DFT results

formula  symmetry  system  theory  remark  result  measured
monoclinic MgCdZn$_2$S$_4$  Pc  -  r2SCAN+rVV10  -  net magnetic moment 0.00 μB/atom  -
Cu2ZnSnSe2S2  Fmm2  -  the study of doping limits (r2SCAN, against HSE06's band edges)  -  n-type doping limit below the conduction-band bottom 0.35 eV; p-type doping limit above the valence-band top 0.01 eV  -
α-P$_4$S$_5$  -  -  r2SCAN meta-GGA  -  net magnetic moment 0.00 μB/atom  -
tetragonal Cd$_2$GeSiAs$_4$  I$\bar{4}$  -  r2SCAN+rVV10  -  volume 24.3 Å³/atom  -
orthorhombic NaGe$_3$P$_3$  Pmc2$_1$  -  r2SCAN meta-GGA  -  density 3.48 g/cm³; energy above competing phases -19 meV/atom; cohesive energy 3.49 eV/atom  -
thortveitite-type In$_2$Si$_2$O$_7$  -  -  DD-r2SCANH with spin-orbit coupling  -  calculated band gap 6.38 eV  -
orthorhombic SrZnSnSe$_4$  Ama2  -  r2SCAN+rVV10  -  density 4.99 g/cm³; energy above competing phases 12 meV/atom; cohesive energy 3.65 eV/atom  SrZnSnSe4 (orthorhombic): density 5.009 g/cm³ (X-ray density)
monoclinic YSc$_3$O$_6$  P2$_1$/m  titanium substitutional on scandium (Ti$_{\mathrm{Sc}}$)  the study of a defect (r2SCAN, against HSE06's band edges, with one trapped carrier's self-interaction removed)  -  defect's formation energy in mid-gap, under the growth that favours it -1.22 eV  -
tetragonal NiTiWO$_6$  P4$_2$nm  -  r2SCAN+U  -  formation energy -2.36 eV/atom  -
(001)-oriented orthorhombic Ni$_4$Pb$_3$Sn surface  Pmmn  -  RPBE  on (001), nearest to Ni and Pb  barrier to splitting gaseous H2O in RPBE 0.93 eV; transition-state energy for splitting H2O in RPBE 0.93 eV  -
tetragonal Ba$_4$In$_2$Te$_2$S$_5$  P4/mbm  -  r2SCAN+rVV10  -  net magnetic moment 0.00 μB/atom  -
orthorhombic TlTe$_2$  Cmcm  -  r2SCAN+rVV10  -  energy of the cheapest swap of two unlike atoms 0.34 eV  -
AgLa3N  Pnma  -  r2SCAN meta-GGA  -  net magnetic moment 0.00 μB/atom  -
(170)-oriented orthorhombic NbWB surface  Cmcm  -  r2SCAN meta-GGA  -  surface energy 3.62 J/m2  -
cubic Be$_{26}$NiSe$_{27}$  F$\bar{4}$3m  -  r2SCAN meta-GGA  the magnetic order is undecided  largest atomic moment 1.30 μB; magnetisation 0.02 T  -
Ti3GeO8  C222  -  HSEsol  -  net magnetic moment 0.00 μB/atom  -
monoclinic Ag$_2$SiTe$_3$  Cc  -  r2SCAN+rVV10  -  volume 28.1 Å³/atom  -
monoclinic Ta$_{11}$In$_4$  P2/m  -  r2SCAN meta-GGA  -  shear modulus 85 GPa; Young's modulus 221 GPa  -
(10$\bar{1}$1)-oriented trigonal Ti$_2$SnO$_6$ surface  P$\bar{3}$1m  -  r2SCAN meta-GGA  -  ionization energy 7.66 eV  -
(311)-oriented cubic TiTc$_2$Sb surface  Fm$\bar{3}$m  -  r2SCAN+rVV10  -  work function 3.92 eV  -
VFe  Pm-3m  (110) surface  r2SCAN meta-GGA  -  adsorption energy of whole H2O in r2SCAN -0.68 eV  -
tetragonal In$_2$SeS$_2$  I4$_1$/amd  no spin  r2SCAN meta-GGA  -  formation energy -0.73 eV/atom  -
TaNb4C5  Immm  -  r2SCAN meta-GGA  -  net magnetic moment 0.00 μB/atom  -
ScTi2N3  C2/m  element: Ti  r2SCAN, harmonic  -  root-mean-square displacement of Ti along one axis at 298 K by r2SCAN 0.059 Å  -